Calculated properties

compound, space group, system, method, computed band-gap energy [eV]
SnGeSiN4, Pm, "-3.6% biaxial strain in the (100) plane, other dimensions held", DFT (PBEsol), 1.85